Simulation summary

crystal & case & theory & remark & l = 0 component of the spin population in the atom's PAW augmentation sphere [electrons] & spin-up minus spin-down p occupancy of the atom's PAW sphere [electrons] & n$_{d}$↑ − n$_{d}$↓ in the atom's PAW sphere [electrons] \\
\hline
low-density a-InGaZnO$_{4}$ model with ρ = 5.24 g·cm⁻³ & In atom (neighbours O at 2.03, 2.14 and 2.27 Å; H at 1.94 Å; nearest metal In at 2.99 Å; 1.79 Å from the defect) at an O vacancy holding one H (charge 0; as H on metal; the missing O was bonded to 2 In and 2 Zn; nearest metals In at 1.8 Å, In at 2.2 Å, Zn at 2.3 Å, Zn at 2.5 Å and Ga at 4.0 Å) & r2SCAN & a learned potential made the glass; this form is never the stable one in HSE06 & 0.030 & 0.014 & 0.006 \\